DFT results

Crystal, Space group, System, Method, Calculated band gap Eg [eV], experiment
V2O5, "Pmmn, No. 59", lattice parameters set to Ta2O5 values, r2SCAN+rVV10, 1.14, unstrained V2O5 (Pmmn): band gap = 2.3 eV
Ge3Hf3N8, "P-6, No. 174", -3% equibiaxial strain in (0001), TPSS, 1.53, -
TiReS3Te, P3m1, -, LDA, 0.00, -
AlB3N4, Imm2, -, PBE+D3, 2.28, -